Simulation summary

- HfO2 (hafnium dioxide), knocked-on hafnium atom, baddeleyite-type P2_1/c (a < b < c, β = 99°), 7-fold coordinated by O, 192 atoms, T = 0 K, PKA direction [0.39 -0.19 -1], 57° from the direction toward a bonded neighbour, passing 1.2 Å from the O atom 3.5 Å ahead, one run at E_PKA = 42.8 eV: r²SCAN molecular dynamics number of hafnium vacancies remaining 0.00, number of oxygen vacancies remaining 0.00, number of displaced atoms remaining (interstitial, off-site or antisite) 1, like-atom replacement count 0.00, final PKA displacement 0.0 Å